At the r²SCAN level, Al3La4Zn (space group P4/mmm) shows an ωp of 3.09 eV, a square root of the mean-square Fermi velocity of 3.68 ×10⁵ m/s, a λ × ρ0 of 23.0 ×10⁻¹⁶ Ω m², a min. plasma freq. of 3.03 eV, an ωp,max of 3.20 eV and a ρλ product along the best axis of 22.6 ×10⁻¹⁶ Ω m².
According to HSE, CuSe3TeTl (space group Cmcm) has a theoretical E_gap with SO coupling of 0.00 eV.
At the r²SCAN+rVV10 level, La6S5Sn (space group C2/m) shows a density of states at the Fermi level of 0.43 per eV per atom.
According to r²SCAN, Pu5Pt3 (space group P63/mcm) has a spectral width of the hyperbolic regime of 0.00 eV and an interband ε2 averaged over 800–2500 nm of 51.
According to r²SCAN, 1212-type Cu2O7Sr2TlY has an average on-site plus induced spin moment μs per Cu of 0.60 μB.
According to r²SCAN, Ba8Pd2PtIn (space group P2/m) has a n(Ba 5p) per atom summed over filled states of 6.0, a centroid of the occupied Ba 5p PDOS (EF = 0) of -14.40 eV, a n(Pd 4d) per atom summed over filled states of 9.7, a centroid of the occupied Pd 4d PDOS (EF = 0) of -2.82 eV, a n(Pt 5d) per atom summed over filled states of 9.5 and a centroid of the occupied Pt 5d PDOS (EF = 0) of -3.05 eV.
At the r²SCAN level, F2OPd2 (space group I41/amd) shows a density of states effective mass for electrons of 7.6 m₀, a NC (300 K) of 5.3e+20 cm^-3, a CB1–CB2 separation of 0.82 eV, a hole effective mass mp* of 6.0 m₀, a m*_DOS,h of 13 m₀ and a NV (300 K) of 1.1e+21 cm^-3.
At the r²SCAN level, CaCuIrLa (space group Amm2) shows an ε′(633 nm) of 1.3 and an ε″(633 nm) of 18.
At the r²SCAN+U level, F10PuRb4 (space group C2/m) shows a net magnetization of 0.00 μB/atom.
At the r²SCAN shifted to the HSE06 gap level, Ba3SrRu2O9 (space group C2/c) shows an energy at which direct absorption first reaches 1 per micrometre of 2.88 eV, a theoretical blueshift of the absorption onset from the bandgap of 0.06 eV, an energy at which direct absorption first reaches 10 per micrometre of 3.07 eV, an optical absorption coefficient for vertical transitions at a wavelength of 589 nm of 0.00 per μm and a η_max of an ideal 0.5 μm thick solar cell (direct transitions only) of 5.7 %.
According to r²SCAN, AuCaInY (space group P4mm) has a n(In 5p) per atom summed over filled states of 2.6 and a centroid of the occupied In 5p PDOS (EF = 0) of -1.71 eV.
According to r²SCAN, CuPt9Sb2 (space group P4/mmm) has a minimum Pt–Cu interatomic distance of 2.73 Å, a shortest Pt–Pt distance of 2.73 Å and a minimum Pt–Sb interatomic distance of 2.76 Å.
According to r²SCAN, Sc2ZrNi3Al3 (space group Amm2) has an interband ε2 at 0.5 eV of 31, an interband ε2 at 0.75 eV of 28, an interband ε2 at 1 eV of 31, an interband ε2 at 1.25 eV of 22, an interband ε2 at 1.5 eV of 26 and an interband ε2 at 2 eV of 27.
According to r²SCAN, Ir4ScSr (space group F-43m) has a n(Sc 3d) per atom summed over filled states of 1.8, a centroid of the occupied Sc 3d PDOS (EF = 0) of -2.42 eV, a n(Ir 5d) per atom summed over filled states of 8.1 and a centroid of the occupied Ir 5d PDOS (EF = 0) of -2.86 eV.
At the r²SCAN level, Au3IrZn4 (space group P4/mmm) shows a mean Bader effective charge QB of Ir of -0.73 e, a mean Bader effective charge QB of Au of -0.59 e and a mean Bader effective charge QB of Zn of 0.63 e.
At the r²SCAN level, Ca2FeNPd (space group P4/mmm) shows a net magnetization of 0.00 μB/atom.